Er2Te5O13 (P-1, triclinic)
functional: r2SCAN+rVV10
remark: 4f levels left out
E_hull: 5 meV/atom
density: 6.63 g/cc
formation enthalpy with spin-orbit coupling: -1.921 eV atom⁻¹